DFT results

When CrNiSe2 [P-3m1] (+1.6% uniaxial strain along [1-100], other dimensions held) is calculated with GGA-PBEsol, the average DOS within approximately ±0.2 eV of the Fermi level is 0.650 states/eV per atom, the DOS spin polarization near EF is 53.09 %, the largest local magnetic moment (spin contribution) is 2.636 μ_B, the elastic strain energy is 1.896 meV/atom and the longitudinal stress in uniaxial tension (+) or compression (−) is 2.315 GPa. We ran SCAN on monoclinic Co2Ag2In3Al3 [Pm] (under biaxial strain of -4.5% in the (001) plane) and found that its average DOS within approximately ±0.2 eV of the Fermi level is 0.350 states/eV per atom.